Simulation summary

DFT-r2SCAN run on ordered Hg0.5Cd0.5S0.5Te0.5 [R3m], lattice parameters set to HgZnSTe values finished: average nearest-neighbor distance ⟨dNN⟩ = 2.544 Å, ⟨d⟩ from the Cd site to its 4 NNs = 2.573 Å
DFT-PBEsol run on Cu2InScO4 [C2/m], lattice parameters set to Cu2InAlO4 values finished: average nearest-neighbor distance ⟨dNN⟩ = 1.852 Å, ⟨d⟩ from the Sc site to its 6 NNs = 2.049 Å
DFT-r2SCAN run on PbZrBr6, sheet, biaxially strained in plane by -1.5% finished: average nearest-neighbor distance ⟨dNN⟩ = 2.687 Å, thickness d from the bottommost to the topmost atom = 3.115 Å, shortest Pb–neighbor distance in the first coordination shell = 3.004 Å, first-shell Pb bond distance (max.) = 3.004 Å
DFT-r2SCAN run on Hf3Nb4C3N4 [Cm], +1% [010] uniaxial strain, lateral dimensions fixed finished: average nearest-neighbor distance ⟨dNN⟩ = 2.212 Å, shortest N–neighbor distance in the first coordination shell = 2.176 Å, first-shell N bond distance (max.) = 2.370 Å
PBE+D3(BJ) run on YCl [R-3m], lattice parameters set to ScCl values finished: average nearest-neighbor distance ⟨dNN⟩ = 2.678 Å, ⟨d⟩ from the Y site to its 3 NNs = 2.678 Å
rev-vdW-DF2 run on hexagonal BN, +2.4% [11-20] uniaxial strain, lateral dimensions fixed finished: average nearest-neighbor distance ⟨dNN⟩ = 1.456 Å, shortest B–neighbor distance in the first coordination shell = 1.456 Å, first-shell B bond distance (max.) = 1.473 Å
DFT-PBE run on Ta3Hf5Si8 [Pmm2], lattice parameters set to Ta3Ti5Si8 values finished: average nearest-neighbor distance ⟨dNN⟩ = 2.601 Å, ⟨d⟩ from the Hf site to its 12 NNs = 2.807 Å
DFT-PBEsol run on ordered Ga0.6Al0.4P0.8As0.2 [Cm], +3% [001] uniaxial strain, lateral dimensions fixed finished: average nearest-neighbor distance ⟨dNN⟩ = 2.385 Å, shortest P–neighbor distance in the first coordination shell = 2.369 Å, first-shell P bond distance (max.) = 2.419 Å